Task: estimate the DFT-PBEsol result for Pt2GeSi (Pmn21, orthorhombic) (-0.5% biaxial strain parallel to (010)).
Answer: lattice constant a 3.609 Å, lattice constant b 5.744 Å, lattice constant c 5.969 Å, density 13.18 g/cm³, mean distance to the nearest neighbour 2.461 Å and shortest distance from Pt to its first shell of neighbours 2.422 Å